DFT results

r2SCAN meta-GGA gives Fe<sub>8</sub>Ni in #139 an electrons per atom (filled shells, Fe 3d) of 6.8, a band centre from the Fermi level (filled shells, Fe 3d) of -2.49 eV, an electrons per atom (filled shells, Ni 3d) of 8.7 and a band centre from the Fermi level (filled shells, Ni 3d) of -3.03 eV.
r2SCAN+rVV10 predicts that C<sub>9</sub>H<sub>6</sub>N<sub>3</sub>O<sub>7</sub>Tb in #2 has a bulk over shear modulus of 2.11, a longitudinal sound speed of 4.36 km/s, a transverse sound speed of 2.35 km/s, a mean sound speed of 2.62 km/s, a Debye temperature of 361 K and a minimum lattice thermal conductivity of 1.1 W/(m K).